First-principles data

With LAK on r²SCAN geometries, we obtain for an O atom (bonded to 3 In at 2.07 to 2.16 Å) in reduced-density amorphous InGaZnO4 (ρ = 4.75 g cm⁻³) (melt-quench model no. 8, without defects) (remark: such values missed their lab check; a learned potential made the glass) a ¹⁷O C_Q of 3.58 MHz.